Simulation summary

According to transition-state theory on r2SCAN+rVV10 with PBEsol's prefactor, a single adatom of Mg at a step of type A (square microfacet) on Ru(0001) (remark: this method missed its lab check on barriers; the slab's magnetism may be an artefact) has a rate per path of hopping along the step's foot (25 °C) of 4.6e+07 s⁻¹, a rate per path of hopping along the step's foot (100 °C) of 4.6e+08 s⁻¹, a rate per path of hopping along the step's foot (250 °C) of 6.3e+09 s⁻¹ and a rate per path of hopping along the step's foot (400 °C) of 2.7e+10 s⁻¹.
At the r2SCAN-D4/SMD//B3LYP-D4 level, the aqueous cleavage of the Al-N bond of Al(NH2)2(NH3)-NHAl(NH2)2(NH3) (a cluster model of AlN) by acid hydrolysis with H3O⁺ (3 further explicit waters, etchant at 1 mol/L, hydrolysis) (remark: this method missed its lab check; the metal has fewer neighbors than in many solids, so may react far more easily than its film; the metal may hold too few waters; ωB97M-V's barriers on metals are below measured ones; forms with a further bridge, which can be much lower, were left out) shows a Gibbs energy barrier at 25 °C (largest rise from the reactants or any minimum reached first) of 52.6 kJ/mol and a log10 of the Eyring rate per bond in s⁻¹ (25 °C, 1 mol/L of etchant) of 3.6.
According to PBEsol, Ge incorporated in place of Hf in a stack of (010)-oriented monoclinic HfO$_2$ between (110)-oriented molybdenum electrodes with 5.6 additional O per nm² (2.8 Å off the electrode's outermost plane at interface 1, site: 7 O, 9.4×10¹³ per cm²) (remark: one site in one model; includes another atom's leaving its site; another form of the defect shifts it differently; only its sign was checked against measurements) has a shift of the electron barrier (positive if the effective work function rises) of 0.33 eV.
According to HSE06, the lithium-titanium pair ($\mathrm{Li_{Ga}}$–$\mathrm{Ti_{Ga}}$) in beta-gallium oxide [C2/m] (charge +1, spin 1, on the Ga site with 4 O at a mean 1.84 Å and the Ga site with 6 O at a mean 2.00 Å, about C1 symmetry, nucleus: Ga with 4 O at 1.82 to 1.89 Å, 1.89 Å from the atom with the most spin) (remark: the isotropic part lacks core polarization) has a principal ⁶⁹Ga hyperfine value (smallest in size) of -38.1 MHz, a principal ⁶⁹Ga hyperfine value (middle in size) of -39.5 MHz and a principal ⁶⁹Ga hyperfine value (largest in size) of -40.4 MHz.
At the transition-state theory on PBEsol with r2SCAN+rVV10's prefactor level, a single manganese adatom on molybdenum (110) subjected to 1.5% in-plane biaxial compression (remark: not checked against measurements) shows a rate per path of hopping in the easiest direction (25 °C) of 1.5e+07 s⁻¹, a rate per path of hopping in the easiest direction (100 °C) of 1.7e+08 s⁻¹, a rate per path of hopping in the easiest direction (250 °C) of 2.5e+09 s⁻¹ and a rate per path of hopping in the easiest direction (400 °C) of 1.1e+10 s⁻¹.
According to DD-PBE0 on HSE06 geometries, the iron-silicon pair ($\mathrm{Fe_{Ga}}$–$\mathrm{Si_{Ga}}$) in gallium nitride (charge +1, spin 5/2, about C1 symmetry, nucleus: Si with 4 N at 1.77 to 1.79 Å, part of the defect, 3.18 Å from the atom with the most spin) (remark: the isotropic part lacks core polarization) has an isotropic ²⁹Si hyperfine coupling a of -2.19 MHz and an axial ²⁹Si hyperfine coupling b (A∥ = a + 2b) of -0.47 MHz.
At the PBEsol on HSE06 geometries level, a ruthenium dopant on an aluminum site ($\mathrm{Ru_{Al}}$) in alpha-alumina [R$\bar{3}$c] (charge +2, spin 3/2, about C3 symmetry, nucleus: Ru with 6 O at 1.89 to 1.96 Å, part of the defect and with the most spin) (remark: not checked against measurements) shows a quadrupole coupling eQVzz/h of ¹⁰¹Ru of 5.69 MHz.
According to PBEsol, pentatungsten trisilicide [I4/mcm] (W$_5$Si$_3$-type, uniaxial tension along [110], other stress components relaxed) (remark: the same calculation in r2SCAN missed its lab check; in r2SCAN an instability sets in before the peak) has an ideal tensile strength (first peak of the true stress) of 27.7 GPa.
According to PBEsol on HSE06 geometries, the germanium-yttrium pair ($\mathrm{Ge_{Al}}$–$\mathrm{Y_{Al}}$) in aluminum nitride (charge 0, spin 1/2, about C1 symmetry, nucleus: Ge with 4 N at 1.91 to 1.96 Å, part of the defect and with the most spin) (remark: this charge is never the stable one) has a net spin on the atom (in its Voronoi cell) of 0.245 electrons.
At the r2SCAN level, interstitial B at the coincidence interface of B20 CoSi(001) with Ta-terminated WC-type TaN(0001) (one solute atom per 1.54 nm², matched at 8:21 surface cells, rotated by 0°, TaN strained by -0.5% and -1.5%) (remark: not checked against measurements; an idealized interface, with no sites tried inside the TaN; r2SCAN probably overstates its magnetism; the host has moments that may be an artifact; the interface was relaxed in a higher electronic state; the conductor would break within itself first) shows a free-surface segregation energy from an interstitial site in bulk CoSi (negative if bound) (solute on the TaN fracture surface) of -2.83 eV.
At the r2SCAN+rVV10 level, the band of the bend of OH bonded to Si (mixed with the Si-O stretch of OH bonded to Si; motion of the slab's own bonds; the 3rd highest in wavenumber of 3 such; one mode per cell) at the reacting site after the step O-H* + HfCp(NMe2)3 → O-Hf(C5H5)(NMe2)2* + HNMe2 on α-cristobalite SiO$_2$(101) with a single-silanol density of 4.9 nm⁻² (lateral cell size 1.6 nm²) (remark: such values missed their lab check in r2SCAN+rVV10; the product may have lower forms) shows a harmonic wavenumber of 986 cm-1.
According to r2SCAN, interstitial B at the metastable form of the coincidence interface of C54 TiSi2(001) with N-terminated wurtzite AlN(000-1) (one solute atom per 0.79 nm², matched at 4:9 surface cells, rotated by 0.1°, AlN strained by 2.5% and 1.9%, with a the shortest axis and c the longest) (remark: not checked against measurements; an idealized interface, with no sites tried inside the AlN; the clean interface may be only metastable) has a segregation energy from an interstitial site in bulk TiSi2 (negative if bound) (most stable site) of -1.11 eV.
According to RPBE//r2SCAN+rVV10, the removal of one surface atom as GeHCl2(g) on (2×1) Ge(100) with H on every dimer atom, one each, plus 3.1 adsorbed HCl per nm² (lateral cell area of 1.28 nm²) (remark: not checked against measurements; a rebuilt layer, which a real surface needn't reach; an upper bound) has a removal energy (at the easiest site found, with any ligands taken from the surface) of 1.89 eV.
At the HSE06 level, a cadmium dopant on an indium site ($\mathrm{Cd_{In}}$) in indium antimonide (remark: this method missed its lab check) shows a highest stable charge of 0.00 e and a lowest stable charge of -1 e.
At the LAK ΔSCF on r2SCAN geometries level, a metal with a share of the trapped electrons at an O vacancy (charge 0) in amorphous In-Zn oxide (In:Zn = 1:2) (remark: not checked against measurements; a learned potential made the glass; some sites may ionize in a larger cell; some sites aren't minima in HSE06; some sites include a lasting rearrangement of the glass) shows a core-level In 3d binding-energy shift (relative to its element's mean in the defect-free film, mean over 21 sites where that is In) of -0.22 eV, a core-level In 3d binding-energy shift (relative to its element's mean in the defect-free film, lowest of 21 sites where that is In) of -0.65 eV, a core-level In 3d binding-energy shift (relative to its element's mean in the defect-free film, highest of 21 sites where that is In) of 0.25 eV, a scatter (1σ) of the core-level In 3d binding-energy shift (over 21 sites where that is In) of 0.28 eV, a core-level In 3d binding-energy shift (relative to its element's mean in the defect-free film, mean over the 6 sites where it's bonded to 3 O) of -0.09 eV and a core-level In 3d binding-energy shift (relative to its element's mean in the defect-free film, mean over the 10 sites where it's bonded to 4 O) of -0.20 eV.
According to ωB97M-V/SMD//B3LYP-D4 with no outer waters, the aqueous conversion of [Sn(C3H2O4)(OH)]⁻ (distorted trigonal pyramidal, singlet, ligand bound by 2 carboxyl O) to [Sn(C3H3O4)(OH)2]⁻ (trigonal pyramidal, singlet, ligand bound by 1 carboxyl O, protonated at carboxyl O) (balanced by liquid water; ligand, in any protonation state: malonate) (remark: not checked against measurements) has a standard Gibbs energy change at 25 °C of 33.3 kJ/mol.